Calculated properties

Crystal	System	Theory	Remark	Shortest Cu–Al bond length between adsorbate and surface [angstrom]	Shortest O–Al bond length between adsorbate and surface [angstrom]	Longest C-C bond length in the adsorbate [angstrom]	r_max(Cu–O), adsorbate-internal bonds [angstrom]	r_max(C–O), adsorbate-internal bonds [angstrom]	Cu-N bond length of the adsorbed species [angstrom]
Cu(dmap)2 adsorbed on Al-terminated θ-CuAl2(001) precovered with 15.9 Al per nm²	1.83 nm² cell, dmap: 1-dimethylamino-2-propoxide	rev-vdW-DF2	an adsorbed state may be short-lived	2.44	1.77	1.53	2.18	1.43	2.12